rhombohedral KO3RbSn2 (R-3m, rhombohedral), (0001)-plane biaxial strain: -0.5% by GGA-PBEsol -> out-of-plane strain normal to (0001) 0.095 %
trigonal Bi2Te (P-3m1, trigonal), (0001)-plane biaxial strain: +0.75% by GGA-PBE -> out-of-plane strain normal to (0001) -0.867 %
orthorhombic CoFe3NiPd (Amm2, orthorhombic), +1.5% axial strain in the [001] direction by GGA-PBEsol -> unit cell dimension a 3.547 Å, b-axis length 3.615 Å, c lattice constant 10.91 Å, crystallographic density Dx 9.296 g/cc, avg. NN distance rNN 2.488 Å, d_min(Pd–first shell) 2.532 Å
C49-titanium disilicide by LDA -> DOS within ~0.2 eV of EF 0.273 states/eV per atom
tetragonal AlGaPdPt (P4mm, tetragonal) by GGA-PBE (remark: doubtful: it includes the strain energy of another functional's geometry) -> heat of formation -0.7 eV atom⁻¹
orthorhombic Co2Ni3Tb (Cmmm, orthorhombic), +2% (100) biaxial strain, out-of-plane dimension fixed by GGA-PBEsol -> DOS within ~0.2 eV of EF 1.820 states/eV per atom, spin polarisation in the vicinity of the Fermi level -75.91 %, highest spin magnetic moment among all atomic sites 5.761 μB, energy relative to the unstrained structure 11.73 meV/atom, average in-plane normal stress (+ tensile, − compressive) 6.790 GPa
trigonal MoS3SeW (P3m1, trigonal), uniaxially strained by -4.5% along [0001], zero transverse strain by r²SCAN -> calculated minimum direct energy gap 1.200 eV
monoclinic Ga2Pt3Sn2 (Cm, monoclinic) by GGA-PBE -> average distance from the Pt site to its first coordination shell 2.792 Å